- gaseous B(CF3)Cl2, name: dichloro(trifluoromethyl)borane: G0W0@ωB97X-D3(BJ)//ωB97X-D3(BJ) (remark: not checked against measurements) E_B of occupied level 18 (numbered from the HOMO, degenerate levels grouped) 40.8 eV